Computed values

According to r2SCAN-D4/SMD//B3LYP-D4, aqueous-phase scission of the gallium–phosphorus bond in Ga(OH)₂(H₂O)-PH₂ (a molecular model for GaP) by the OH⁻ ion (with 6 extra water molecules treated explicitly, 1 mol L⁻¹ etchant, via hydrolysis) (remark: this method missed its lab check; includes the metal's uptake of water; the metal may hold too few waters) has a Gibbs energy of the reactant complex relative to the separated reactants (25 °C) of -62.7 kJ/mol, a Gibbs energy of the first transition state relative to the separated reactants (Ga-P breaks, 25 °C) of 20.1 kJ/mol, a Gibbs energy of the intermediate relative to the separated reactants (with the bond broken and no new group other than water on the metal, 25 °C) of 10.0 kJ/mol and a Gibbs energy of the product complex relative to the separated reactants (25 °C) of -63.2 kJ/mol.
According to scalar-relativistic LDA, a free pair of neutral oxygen and gallium atoms (collision treated classically, repulsive wall only, lowest state found, as a function of relative translational energy) (remark: not checked against measurements) has a momentum-transfer cross section (at 100 eV) of 2.30 Å², a momentum-transfer cross section (at 300 eV) of 1.32 Å², a momentum-transfer cross section (at 1000 eV) of 0.633 Å² and a momentum-transfer cross section (at 3000 eV) of 0.287 Å².
At the B2GP-PLYP-D3(BJ)//ωB97X-D3(BJ) level, the gas-phase dissociation HfCl3(dmp) → HfCl2(dmp) + Cl (dmp: 3-dimethylaminopropyl) (remark: not checked against measurements) shows a bond dissociation energy at 0 K of 5.42 eV.
According to r2SCAN on r2SCAN+rVV10 geometries, one N2 molecule in glassy Si₄O₅N₂ (at the minimum-energy site of one simulation cell, centre 2.74 Å from the closest atom of the guest-free glass, closest contact N···O = 2.71 Å) (remark: not checked against measurements; a learned potential made the glass) has a solution energy (from the free gas, negative if bound) of 0.18 eV.
According to scalar-relativistic PBE0, an isolated neutral Sc–Sc atom pair (b = 0 trajectory on the lowest electronic state found, as a function of relative translational energy) (remark: not checked against measurements) has a distance of closest approach (at 1000 eV) of 0.4826 Å and a distance of closest approach (at 3000 eV) of 0.3208 Å.
According to ωB97M-V//ωB97X-D3(BJ), the gas-phase dissociation SnMeF⁻ → SnMe + F⁻ (remark: not checked against measurements) has a dissociation energy at 0 K of 2.63 eV.
At the r2SCAN+rVV10 level, one H2 molecule in organosilicate glass (SiCOH) with one methyl group to three Si (modelled as Si30C10O55H30) (at one cell's lowest site, centred 3.01 Å from the nearest atom of the undisturbed glass, closest contact H to O 2.67 Å, at rest) (remark: the glass is a bond-switching model) shows a harmonic wavenumber of the guest with the glass held still (highest mode) of 4370 cm-1, a harmonic wavenumber of the guest with the glass held still (2nd highest mode) of 250 cm-1, a harmonic wavenumber of the guest with the glass held still (3rd highest mode) of 180 cm-1, a harmonic wavenumber of the guest with the glass held still (4th highest mode) of 180 cm-1 and a harmonic wavenumber of the guest with the glass held still (5th highest mode) of 140 cm-1.
According to r²SCAN, N on Si's site next to interstitial N in diamond cubic Si (Fd-3m) (charge 0, C2 symmetry, local vibrational mode: the 3rd highest of 4, shared by the defect's N and N) has a harmonic wavenumber of 727 cm-1, a harmonic wavenumber (64-site cell, one k-point) of 719 cm-1, a harmonic wavenumber (¹⁵N in place of ¹⁴N at both of the defect's N) of 709 cm-1 and a harmonic wavenumber (³⁰Si in place of ²⁸Si at a Si 1.77 Å from the defect's N) of 725 cm-1.
At the ωB97M-V/SMD//B3LYP-D4 with no outer waters level, the dication [Zn(CH₄N₂S)(H₂O)₅]²⁺ in water (octahedral, singlet, ligand bound by 1 S; ligand, in any protonation state: thiourea) shows an intrinsic atomic orbital charge on Zn of 1.52 e, an intrinsic atomic orbital charge on the thiourea ligand of 0.13 e, a mean intrinsic atomic orbital charge per water ligand of 0.07 e and an intrinsic atomic orbital charge on the most positive H of 0.438 e.
At the LDA level, La-substituted wurtzite GaN (16.7% cation-site substitution) ((0001) film, -2% epitaxial strain, one Ga₄₀La₈N₄₈ SQS supercell, single-domain state) (remark: the same calculation in r2SCAN+rVV10 missed its lab check) shows a piezoelectric constant d33,f of a clamped film (along its normal) of 2.40 pm/V.
According to LDA, Y-substituted wurtzite AlN (33.3% cation-site substitution) (fully relaxed Al₃₂Y₁₆N₄₈ supercell, one special quasi-random structure) (remark: the same calculation in r2SCAN+rVV10 missed its lab check) has an optical permittivity perpendicular to c of 5.63 and an optical permittivity along c of 5.71.
According to ωB97M-V without VV10//ωB97X-D3(BJ), gaseous GeBr (name: bromogermylidyne radical) has a dipole moment of 1.74 D.
At the RPBE//rev-vdW-DF2 level, Mo(N(CH3)2)4 adsorbed on Mo(110) precovered with 3.4 C2H5 per nm² (simulation cell of 1.75 nm² in the surface plane) (remark: the same calculation in rev-vdW-DF2 missed its lab check on clean surfaces; an adsorbed state may be short-lived) shows a change in adsorption energy from the clean surface (positive if weaker) of 2.03 eV.
At the r2SCAN molecular dynamics level, one impact of a neutral 15 eV He atom on bare W(100) (incident along the normal, on a line that passes 0.90 Å from W at the top and 1.31 Å from W 1.5 Å below the top, slab at 0 K, depths below the host's highest atom, negative above it) (remark: one trajectory, not a mean) shows a distance from the projectile to its nearest atom (at 0.5 fs) of 3.49 Å, a distance from the projectile to its nearest atom (at 2.9 fs) of 2.87 Å, a distance from the projectile to its nearest atom (at 5.3 fs) of 2.26 Å, a distance from the projectile to its nearest atom (at 7.8 fs) of 1.68 Å, a distance from the projectile to its nearest atom (at 10.6 fs) of 1.24 Å and a distance from the projectile to its nearest atom (at 11.2 fs) of 1.22 Å.
According to transition-state theory on optB88-vdW//r2SCAN+rVV10, the reaction O-[C3H9Si]* + MoO2Cl2 → O-MoOCl2(O[C3H9Si])* at a full inhibitor layer of (dimethylamino)trimethylsilane (bound by SiMe3(NMe2) + H* → SiC3H9* + C2H7N; 3.4 per nm²), less one molecule per cell, on amorphous TiO₂ with 4.1 OH/nm² (surface cell area 1.46 nm², p = 10 Pa) (remark: not checked against measurements; one patch of a glass that a learned potential made; with estimated vibrations) has a log10 of the rate constant of the reaction from the adsorbed state in s⁻¹ (400 °C) of 1.4.
At the r2SCAN-D4//ωB97X-D3(BJ) level, the gas-phase protolysis Ga(CH3)3 + HI → Ga(CH3)2I + CH4 (remark: the same calculation in ωB97M-V missed its lab check on activation energies) shows an activation enthalpy at 298 K (from separated reactants, singlet path) of -5.1 kJ/mol.
According to r2SCAN on HSE06 geometries, interstitial H next to interstitial O in HfZrO4 (Pc) (polar orthorhombic phase, Hf and Zr in alternate (001) planes, charge 0, spin 1/2, about C1 symmetry, nucleus: Zr with 7 O at 2.10 to 2.24 Å, 3.6 Å from the atom with the most spin) (remark: this charge is never the stable one; the isotropic part is numerically unsure by about 3 MHz; the isotropic part lacks core polarization; in a test radical the isotropic part was over 25% off the all-electron value) has an isotropic ⁹¹Zr hyperfine coupling a of 7.43 MHz.
According to r2SCAN + T-matrix and Boltzmann transport, C(Ga) in monoclinic gallium(III) oxide (tetrahedral Ga site, charge +1, C relaxed off the site, no free-carrier scattering, 1e20 defects/cm³, axes b < c < a) (remark: this method missed its lab check on dopants that give free carriers; the defect's scattering is probably a little low) has a lattice thermal conductivity at 300 K (along a) of 11.8 W/(m K), a lattice thermal conductivity at 300 K (along b) of 18.3 W/(m K) and a lattice thermal conductivity at 300 K (perpendicular to a and b) of 15.3 W/(m K).
At the a mean-field microkinetic model on RPBE//rev-vdW-DF2 (worse than guessing on published processes) level, thermal atomic layer deposition of MoSi₂ from MoF₅ followed by SiH₂I₂ on the Si-terminated (112) surface of tetragonal MoSi₂ (doses: 10 Pa for 2 s then 100 Pa for 10 s, with 5 s purges) (remark: this model missed its lab check; growth from the precursor alone may be false; saturation is unsure, as dense layers rebuild the surface; no growth of MoSi2; that may be false, as this functional puts deposition too far uphill) shows a net Mo growth per cycle (100 °C) of 0.00 atoms/nm² and a net Si growth per cycle (100 °C) of 0.00 atoms/nm².
According to HSE06 ΔSCF on r2SCAN+rVV10 geometries, an N atom (in C2H7NSi; bonded to 2 C and Si; accepting an H bond from O) of the adsorbed product of the step O-SiH(NMe2)2* + H → O-SiH(NMe2)* + HNMe2 (earlier: SiH(NMe2)3 binds at O-H and loses NMe2 as HNMe2) on α-cristobalite SiO₂(101) surface with 4.9 single silanol groups per nm² (at a coverage of 0.61/nm²) (remark: its lab check passed, but had no case like this; the product may have lower forms) has a core-level N 1s binding energy (from the vacuum level of the adsorbate-free surface, calibrated to one measured line) of 404.84 eV.
At the r2SCAN on r2SCAN+rVV10 geometries level, a surface Ru atom (bonded to O and 9 Ru, and to O of the adsorbate; 1.1 Å below the adsorbate-free surface's top heavy atom; one of 4 alike) beside reacted O3 (split into O (on Ru) and O2 (on Ru)) on (2×2)-O_hcp/Ru(0001) at θ_O = 0.25 (at a coverage of 0.99/nm²) (remark: other products may be lower) shows a Bader charge of Ru (ground state) of 0.41 e, a Bader charge of Ru (with the core hole, counting its charge) of 0.08 e and a range of the initial-state Ru 3d5/2 shifts over the like atoms (highest less lowest) of 0.10 eV.
According to PBE0-D3(BJ)/SMD//B3LYP-D4, Si–O bond scission in SiF₃-OSi(OH)₂F, a molecular model of SiO₂, via acidic hydrolysis with H₃O⁺ in water (3 additional explicit H₂O, etchant at 1 mol L⁻¹, associative reaction path) (remark: this method missed its lab check; probably too high, as the hydronium must stay beside the bond) has a Gibbs energy barrier at 25 °C (largest rise from the reactants or any minimum reached first) of 68.0 kJ/mol and a log10 of the Eyring rate per bond in s⁻¹ (25 °C, 1 mol/L of etchant) of 0.9.
According to PBEsol, S at the coincidence interface of Cu(111) with N-terminated WC-type TaN(0001) (one solute atom per 0.66 nm², matched at 4:3 surface cells, rotated by 30°, TaN strained by -0.6% and -0.6%) (remark: not checked against measurements; an idealized interface, with no sites tried inside the TaN) has a segregation energy from a substitutional site in bulk Cu (negative if bound) (most stable site) of -0.15 eV.
According to r2SCAN-D4//ωB97X-D3(BJ), gaseous IrCp(CO)(PH3) (name: carbonyl(cyclopentadienyl)(phosphine)iridium) (remark: not checked against measurements; the ion is at best metastable) has an anion vertical detachment energy of 1.09 eV.